Simulation summary

r2SCAN run on Ti3SnH (#221) finished: volume-normalized absorption cross section of a small nanosphere in water (400–700 nm) = 18 μm²/μm³, volume-normalized absorption cross section of a small nanosphere in water (700–1350 nm) = 6.0 μm²/μm³
r2SCAN run on Hf2GaBi3 (P-4m2) finished: volume-normalized absorption cross section of a small nanosphere in water (400–700 nm) = 9.6 μm²/μm³, volume-normalized absorption cross section of a small nanosphere in water (700–1350 nm) = 5.3 μm²/μm³
r2SCAN run on Mg3Au2In3 (#189) finished: volume-normalized absorption cross section of a small nanosphere in water (400–700 nm) = 8.3 μm²/μm³, volume-normalized absorption cross section of a small nanosphere in water (700–1350 nm) = 1.6 μm²/μm³
r2SCAN run on Zr3Fe2Zn3 (#189) finished: volume-normalized absorption cross section of a small nanosphere in water (400–700 nm) = 15 μm²/μm³, volume-normalized absorption cross section of a small nanosphere in water (700–1350 nm) = 4.3 μm²/μm³
r2SCAN run on Zr6PdAl2 (P-62m) finished: volume-normalized absorption cross section of a small nanosphere in water (400–700 nm) = 14 μm²/μm³, volume-normalized absorption cross section of a small nanosphere in water (700–1350 nm) = 5.1 μm²/μm³
r2SCAN run on Ti3W (Cmcm) finished: volume-normalized absorption cross section of a small nanosphere in water (400–700 nm) = 14 μm²/μm³, volume-normalized absorption cross section of a small nanosphere in water (700–1350 nm) = 4.5 μm²/μm³
r2SCAN run on Y5ZrP6 (C2/m) finished: volume-normalized absorption cross section of a small nanosphere in water (400–700 nm) = 12 μm²/μm³, volume-normalized absorption cross section of a small nanosphere in water (700–1350 nm) = 4.9 μm²/μm³
r2SCAN run on Sr2Ag4Ga3Sn (P-4m2) finished: volume-normalized absorption cross section of a small nanosphere in water (400–700 nm) = 30 μm²/μm³, volume-normalized absorption cross section of a small nanosphere in water (700–1350 nm) = 4.0 μm²/μm³
r2SCAN run on Ca3ScHf2As6 (C2/m) finished: volume-normalized absorption cross section of a small nanosphere in water (400–700 nm) = 18 μm²/μm³, volume-normalized absorption cross section of a small nanosphere in water (700–1350 nm) = 5.7 μm²/μm³
r2SCAN run on CaMg2Zn2Ga2 (#166) finished: volume-normalized absorption cross section of a small nanosphere in water (400–700 nm) = 12 μm²/μm³, volume-normalized absorption cross section of a small nanosphere in water (700–1350 nm) = 3.8 μm²/μm³
r2SCAN run on AgBi3O6 (#36) finished: volume-normalized absorption cross section of a small nanosphere in water (400–700 nm) = 6.8 μm²/μm³, volume-normalized absorption cross section of a small nanosphere in water (700–1350 nm) = 9.4 μm²/μm³
r2SCAN run on NbNi9Al2 (#123) finished: volume-normalized absorption cross section of a small nanosphere in water (400–700 nm) = 12 μm²/μm³, volume-normalized absorption cross section of a small nanosphere in water (700–1350 nm) = 2.3 μm²/μm³
r2SCAN+rVV10 run on Zr3Se4 (#176) finished: volume-normalized absorption cross section of a small nanosphere in water (400–700 nm) = 19 μm²/μm³, volume-normalized absorption cross section of a small nanosphere in water (700–1350 nm) = 12 μm²/μm³
r2SCAN run on YHfGa6 (#123) finished: volume-normalized absorption cross section of a small nanosphere in water (400–700 nm) = 10 μm²/μm³, volume-normalized absorption cross section of a small nanosphere in water (700–1350 nm) = 4.3 μm²/μm³
r2SCAN+rVV10 run on Y4SiSbSe2 (#10) finished: volume-normalized absorption cross section of a small nanosphere in water (400–700 nm) = 15 μm²/μm³, volume-normalized absorption cross section of a small nanosphere in water (700–1350 nm) = 7.7 μm²/μm³
r2SCAN run on Sc2Fe3Sn (P63/mmc) finished: volume-normalized absorption cross section of a small nanosphere in water (400–700 nm) = 16 μm²/μm³, volume-normalized absorption cross section of a small nanosphere in water (700–1350 nm) = 3.9 μm²/μm³
r2SCAN run on BaRhIn4 (#63) finished: volume-normalized absorption cross section of a small nanosphere in water (400–700 nm) = 22 μm²/μm³, volume-normalized absorption cross section of a small nanosphere in water (700–1350 nm) = 4.2 μm²/μm³
r2SCAN run on Pt5Se4 (P21/c) finished: volume-normalized absorption cross section of a small nanosphere in water (400–700 nm) = 18 μm²/μm³, volume-normalized absorption cross section of a small nanosphere in water (700–1350 nm) = 5.1 μm²/μm³
r2SCAN run on Ta2FeAl3 (#194) finished: volume-normalized absorption cross section of a small nanosphere in water (400–700 nm) = 12 μm²/μm³, volume-normalized absorption cross section of a small nanosphere in water (700–1350 nm) = 4.9 μm²/μm³
r2SCAN run on NbPt5Al (#123) finished: volume-normalized absorption cross section of a small nanosphere in water (400–700 nm) = 6.8 μm²/μm³, volume-normalized absorption cross section of a small nanosphere in water (700–1350 nm) = 2.2 μm²/μm³
r2SCAN run on La6In5Sn (#65) finished: volume-normalized absorption cross section of a small nanosphere in water (400–700 nm) = 19 μm²/μm³, volume-normalized absorption cross section of a small nanosphere in water (700–1350 nm) = 4.0 μm²/μm³
r2SCAN run on Mg2Au4Al3 (Cmce) finished: volume-normalized absorption cross section of a small nanosphere in water (400–700 nm) = 17 μm²/μm³, volume-normalized absorption cross section of a small nanosphere in water (700–1350 nm) = 2.9 μm²/μm³
r2SCAN run on VMoIr6 (#187) finished: volume-normalized absorption cross section of a small nanosphere in water (400–700 nm) = 5.5 μm²/μm³, volume-normalized absorption cross section of a small nanosphere in water (700–1350 nm) = 2.8 μm²/μm³
r2SCAN+rVV10 run on Rb3Ag2MgBr9 (#164) finished: volume-normalized absorption cross section of a small nanosphere in water (400–700 nm) = 7.2 μm²/μm³, volume-normalized absorption cross section of a small nanosphere in water (700–1350 nm) = 26 μm²/μm³